Simulation summary

Task: estimate the r2SCAN meta-GGA result for a primary Al recoil in AlN (aluminum nitride) in P63mc (wurtzite structure, bonded to 4 N, 192-atom cell at 0 K, kicked along [0.78 0.11 -0.89 -1], 52° from pointing at a bonded neighbour, on a line that passes 1.0 Å from the Al atom 4.2 Å ahead, one trajectory after a recoil of 42.8 eV) (remark: not checked against measurements).
Answer: energy stored in the relaxed damage 11.44 eV

Q: What does r2SCAN-D4//ωB97X-D3(BJ) give for the gas-phase ion-pair formation e⁻ + Cu(OiPr) → Cu⁻ + OiPr⁺ (rearranged) + e⁻ (remark: not checked against measurements)?
A: The thermochemical threshold energy at 0 K is 7.09 eV.

Task: estimate the ωB97M-V//ωB97X-D3(BJ) result for the gas-phase dissociation TaF4(NHMe) → TaF3(NHMe) + F (remark: not checked against measurements).
Answer: bond dissociation energy at 0 K 6.26 eV

Task: estimate the DFT-LDA result for an antiparallel bilayer of H-MoTe2 in AbA CbC stacking (sites lettered from the bottom, anions in capitals) (remark: not checked against measurements).
Answer: energy relative to AbA BaB stacking 61.70 meV per unit cell, interlayer spacing between the facing atomic planes 3.550 Å, interlayer shear mode of rigid layers 9.2 cm-1 and interlayer breathing mode of rigid layers 20.5 cm-1

Task: estimate the r2SCAN meta-GGA result for C on O's site next to a vacancy of O in beta-Ga2O3 in C2/m (in its lowest form at each charge) (remark: not checked against measurements).
Answer: relaxation volume (charge +2, Fermi level at the valence band top) 7.1 Å³, relaxation volume (charge +2, Fermi level at the conduction band bottom) 21.5 Å³, slope of the formation energy with tensile biaxial strain in the (001) plane (charge +2, Fermi level at the valence band top) -210 meV/% and slope of the formation energy with tensile strain under uniaxial stress along [100] (charge +2, Fermi level at the valence band top) -64 meV/%

Task: estimate the rev-vdW-DF2//r2SCAN+rVV10 result for the removal of one surface atom as CuO(g) on initially clean Cu(110) after adsorption of 5.6 O atoms per nm² (0.72 nm² cell) (remark: not checked against measurements; a rebuilt layer, which a real surface needn't reach; an upper bound).
Answer: removal energy (at the easiest site found, with any ligands taken from the surface) 5.67 eV

Q: What does r2SCAN with HSE06 band edges give for a silicon-for-lanthanum substitution (Si_La) in A-type La2O3 (remark: a charge may not be stable; a further charge may be stable; this method missed its lab check)?
A: The highest stable charge is 1 e and the lowest stable charge is -1 e.

Task: estimate the r2SCAN meta-GGA result for a Si dangling bond (backed by three Si, a centre of the Pb family) with added H near the interface of SiO2/Si0.75Ge0.25(110) interface with the Si0.75Ge0.25 strained to Si (0.8 Å into the Si0.75Ge0.25 from interface 2) (remark: one site in one model; shallow levels aren't counted; a lower structure may be missing).
Answer: stable charge across the gap of Si0.75Ge0.25 0.00 e

Task: estimate the transition-state theory on HSE06-D3(BJ)//r2SCAN+rVV10 result for Si2Cl6 adsorbed on methylated amorphous SiO2 with 2.8 Si-CH3/nm² and 1.4 OH/nm² (model of SiOCH) (1.45 nm² cell, gas at 10 Pa) (remark: not checked against measurements; one patch of a glass that a learned potential made; the slab may have a lower form).
Answer: log10 of the equilibrium fractional coverage by the intact molecule, ignoring reactions (250 °C) -6.9

Q: What does r2SCAN+rVV10 give for rock salt Al0.67Sc0.33N with Hf on 12.5% of the cation sites and compensating vacancies on 4.17% of the cation sites (stress-free, one quasi-random Al24Sc16Hf6N48 cell)?
A: The effective coordination number of Al is 5.7, the mean bond length of Al is 2.078 Å, the effective coordination number of Sc is 5.9, the mean bond length of Sc is 2.184 Å, the effective coordination number of Hf is 5.8 and the mean bond length of Hf is 2.158 Å.

Q: What does harmonic transition-state theory on RPBE//rev-vdW-DF2 give for the reaction (MeCp)* + O* → cyclo[C(CH2)CHCHCHCH]* + OH* on Ir(111) (remark: the barrier may be too low, as DFT didn't follow the whole path)?
A: The log10 of the forward rate constant in s⁻¹ (200 °C, per site at unit coverages) is 2.2, the log10 of the forward rate constant in s⁻¹ (300 °C, per site at unit coverages) is 4.0, the log10 of the forward rate constant in s⁻¹ (400 °C, per site at unit coverages) is 5.4 and the log10 of the backward rate constant in s⁻¹ (300 °C, per site at unit coverages) is 2.9.

Q: What does LAK ΔSCF on r2SCAN geometries give for an O atom (neighbours Zn at 1.94 Å (which has 4 O), Zn at 2.02 Å (5 O), Zn at 2.03 Å (4 O), Zn at 2.07 Å (4 O)) in a-InZnO (In:Zn = 1:3) (defect-free, quenched sample 2) (remark: not checked against measurements; a learned potential made the glass)?
A: The core-level O 1s binding-energy shift (relative to its element's mean in the defect-free film) is 0.39 eV.

Task: estimate the rev-vdW-DF2 result for F substituting for one Al atom at a depth of 4.9 Å in Al/Sc-terminated Al3Sc(111) (F relaxes off the site) (remark: this method missed its lab check on pure metals).
Answer: substitution energy (F taken from gaseous HF minus ½ H2, Al returned to solid Al) 0.86 eV

Q: What does r2SCAN meta-GGA give for the asymmetric 43.2° grain boundary (5 -8 4)/(-10 -2 1) (Σ35) in L12 Al3Lu?
A: The excess volume per area is 0.47 Å, the shortest Al-Al distance is 2.46 Å, the shortest Al-Lu distance is 2.79 Å and the shortest Lu-Lu distance is 3.25 Å.

Task: estimate the ωB97X-D3(BJ) result for gaseous TaPhF4⁺ (doublet, cation of: tetrafluoro(phenyl)tantalum).
Answer: Ta-C distance (center to ligand) 2.218 Å, shortest Ta-F distance (center to ligand) 1.834 Å, longest Ta-F distance (center to ligand) 1.873 Å, smallest C-Ta-F angle 82 degrees, largest C-Ta-F angle 119 degrees and smallest F-Ta-F angle 94 degrees

Q: What does RPBE//r2SCAN+rVV10 give for the reaction Ru(EtCp)2 → Ru(EtCp)* + EtCp* (Ru(EtCp)2 = bis(ethylcyclopentadienyl)ruthenium) on bare (0001) face of ruthenium (1.01 nm² cell) (remark: r2SCAN+rVV10 missed its lab check on barriers; a higher saddle may lie on the way; a structure isn't fully relaxed; crowded by its periodic images; the adsorbed molecule has a nearly broken bond)?
A: The activation barrier (from the adsorbed state) is 0.77 eV.

Task: estimate the optB88-vdW//rev-vdW-DF2 result for TiF4* + AlI2* → AlFI2* + TiF3* on Al3Ti(110) (Al termination) (remark: this method puts whole depositions too far uphill).
Answer: reaction energy (each species adsorbed separately) 0.49 eV

Q: What does r2SCAN+rVV10 give for Cl substituting for Ti at the coincidence interface of C54 TiSi2(001) with two sheets of graphene (one solute atom per 0.59 nm², matched at 1:4 surface cells, rotated by 0.1°, graphene strained by -2.8% and -3.4%, with a the shortest axis and c the longest) (remark: not checked against measurements; an idealized interface, with no sites tried inside the graphene; a lower, rearranged form isn't counted)?
A: The free-surface segregation energy from a substitutional site in bulk TiSi2 (negative if bound) (solute on the TiSi2 fracture surface) is -6.42 eV.

Q: What does HSE06 hybrid DFT give for hydrogen at an interstitial site (H_i) in zircon-type HfSiO4 (remark: a lower state may be missing; the host's gap may be too narrow)?
A: The transition level above valence band (+1/-1) is 4.74 eV and the transition level below conduction band (+1/-1) is 2.47 eV.

Task: estimate the r2SCAN+rVV10 result for WCl5 adsorbed on bare Ge(100), with buckled dimers (p(2×2)) (coverage 0.78 per nm², intact) (remark: the gap nearly closes, so it's sensitive to the cell and method).
Answer: deformation energy of the surface 0.65 eV, deformation energy of the adsorbate 1.86 eV, interaction energy of the deformed adsorbate and surface -4.74 eV, nonlocal dispersion term of the adsorption energy -0.49 eV, zero-point energy change on adsorption 0.01 eV and highest harmonic wavenumber of the adsorbate 380 cm-1

Task: estimate the r2SCAN meta-GGA result for Lu-doped wurtzite GaN with Lu on 33.3% of cation sites ((0001) film at -2% biaxial strain, one quasi-random Ga32Lu16N48 cell) (remark: not checked against measurements).
Answer: electromechanical coupling kt² 4.0 %

Task: estimate the r2SCAN+rVV10//rev-vdW-DF2 result for the elementary step NH3* → NH2* + H* over Mo(110) in the presence of 1.1 adsorbed PhEt molecules per nm² (1.75 nm² cell, PhEt: ethylbenzene) (remark: the same calculation in rev-vdW-DF2 missed its lab check on clean surfaces' barriers; the clean surface's cell may differ in width).
Answer: energy of the transition state less that on the clean surface, both relative to the gas 0.11 eV

Task: estimate the GGA-PBEsol result for monoclinic (P21/c) ZrO2 with Mg on 3.12% of the cation sites and compensating vacancies on 1.56% of the O sites (clamped to the polar phase's (111) plane at +3% biaxial strain, in its own lowest orientation, one quasi-random Zr31MgO63 cell) (remark: not checked against measurements; the polar phase is strongly distorted).
Answer: energy relative to the polar Pca21 film -50.5 meV per formula unit

Task: estimate the PBEsol on r2SCAN+rVV10 geometries result for an isolated slab with 6 metal-atom layers built from bulk P42/nmc Hf0.5Zr0.5O2 in the (001) orientation (indexed on a 3.6 × 3.6 × 5.2 Å cell, Hf and Zr in alternate planes, with 2 HF taken up on each face per 26 Å² cell) (remark: not checked against measurements).
Answer: energy of the crystal that it was cut from relative to the bulk monoclinic (P21/c) phase 106.7 meV per cation

Task: estimate the optB88-vdW//rev-vdW-DF2 result for the formation of cyclo[CCCCHCH]* and H* from cyclo[CCCHCHCH]* on the Sc/Si-terminated ScSi(010) slab (bulk axes c < a < b) (remark: not checked against measurements).
Answer: reaction energy (each species adsorbed separately) 0.20 eV

Q: What does ωB97M-V/SMD//B3LYP-D4 give for the intermediate in the aqueous cleavage of the Si-Si bond of Si(SiH3)F2-SiH3 (a cluster model of silicon) by water (helped by H3PO4) (3 further explicit waters, etchant at 1 mol/L, associative path; at this point: adduct)?
A: The Si-Si Wiberg bond order (bond to the leaving group) is 0.92, the intrinsic atomic orbital charge on the central Si is 1.15 e, the intrinsic atomic orbital charge on the leaving Si is 0.32 e and the Si-O Wiberg bond order (new bond) is 0.66.

Q: What does LAK on r2SCAN geometries give for F-43m 3C-SiC with As impurities filling 6.25% of the C sites (N_As = 3.0×10²¹ cm⁻³) (periodic array of neutral dopants, at the undoped r2SCAN lattice, no spin-orbit coupling) (remark: the same calculation in HSE06 missed its lab check)?
A: The optical effective mass of the electrons is 0.401 m_e and the unscreened plasma energy is 3.22 eV.

Task: estimate the r2SCAN+rVV10 result for planar-constrained hexagonal h-AlN with 25% of the cations replaced by Mg and 25% by Zr (stress-free, one quasi-random Al24Mg12Zr12N48 cell).
Answer: mean Bader charge of Al 2.51 e, mean Bader charge of Mg 1.70 e, mean Bader charge of Zr 2.30 e and mean Bader charge of N -2.25 e

Q: What does ωB97M-V/SMD//B3LYP-D4 with 12 explicit outer waters and a learned potential's vibrations give for the aqueous conversion of [Fe(NO3)2(H2O)4]⁺ (octahedral, sextet, ligand bound by 2 O) to [Fe(NO3)2(H2O)3]⁺ (pentagonal bipyramidal, sextet, ligand bound by 4 O) (balanced by liquid water; ligand, in any protonation state: nitrate) (remark: not checked against measurements; unsure by about 10 kJ/mol)?
A: The standard Gibbs energy change at 25 °C is 3.0 kJ/mol.

Task: estimate the ωB97M-V//ωB97X-D3(BJ) result for gas-phase Pd(PF3)⁺ production via e⁻ + Pd(PF3)2 → Pd(PF3)⁺ + PF3 + 2e⁻ (remark: not checked against measurements).
Answer: thermochemical threshold energy at 0 K 9.56 eV

Task: estimate the r2SCAN-D4//ωB97X-D3(BJ) result for the Br-loss channel forming Mn(CO)⁻ in DEA to gaseous MnBr(CO) (remark: not checked against measurements).
Answer: thermochemical threshold energy at 0 K 3.50 eV

Q: What does HSE06-D3(BJ)//r2SCAN+rVV10 give for the reaction Zn(C2H5)2(g) → ZnC2H5* + C2H5* (dissociative adsorption) at the two atoms of one dimer (bare As and bare As) on bare c(4×4)β-reconstructed GaAs(001) surface (the dimer is the middle one of its block, 1.28 nm² cell) (remark: not checked against measurements)?
A: The adsorption energy before reaction (negative if bound) is -0.77 eV.